{"formula": "TaRhNiZn", "sg": "I-4m2", "xc": "WC", "energy of formation [eV/atom]": -0.44}
{"formula": "LiScF4 (lithium scandium tetrafluoride)", "sg": "I4_1/a", "xc": "DFT (PBEsol)", "energy of formation [eV/atom]": -3.63}
{"formula": "ordered Cd0.5Hg0.5Te", "sg": "Pmn2_1", "xc": "WC", "remark": "doubtful: it includes the strain energy of another functional's geometry", "energy of formation [eV/atom]": -0.20}
{"formula": "Mn3GeC", "sg": "I4/mcm", "xc": "HSE06 hybrid DFT", "remark": "doubtful", "energy of formation [eV/atom]": 0.03}